{"compound": "thallium(I) tetrafluoroborate", "space_group": "No. 141", "method": "r2SCAN+rVV10", "computed least direct gap [eV]": 6.29}
{"compound": "CdIrTe2Cl", "space_group": "No. 29", "method": "r2SCAN+rVV10", "computed least direct gap [eV]": 0.65}
{"compound": "CsBaTe2", "space_group": "No. 12", "method": "HSEsol", "computed least direct gap [eV]": 1.76, "density [g/cm³]": 4.50, "energy above competing phases [meV/atom]": 101}
{"compound": "nickel carbodiimide", "space_group": "No. 194", "method": "PBE", "computed least direct gap [eV]": 0.90}